How well do first-principles methods describe B2 KF?

Bulk modulus
- lab: 37 GPa (B2, high-pressure phase, extrapolated to zero pressure, static compression)
- calculated, DFT-r2SCAN: 42.7 GPa